Simulation summary

Compound & Symmetry & Functional & Remark & Result \\
\hline
monoclinic SnS$_{2}$O$_{8}$ & No. 12 & HSE06 & doubtful & hole conductivity effective mass (directional harmonic mean) 5.023 m0 \\
trigonal AlIn$_{5}$N$_{3}$As$_{3}$ & No. 156 & PET-OMAD-S (machine-learned potential) & - & enthalpy of formation -0.01 eV per atom \\
Mg2ScWO6 & R3 & PBEsol & - & near-Fermi-level density of states (DOS, window half-width ≈ 0.2 eV) 0.656 states/eV per atom \\
orthorhombic AuCa$_{2}$N & No. 63 & SCAN & doubtful: it includes the strain energy of another functional's geometry & enthalpy of formation -0.97 eV per atom \\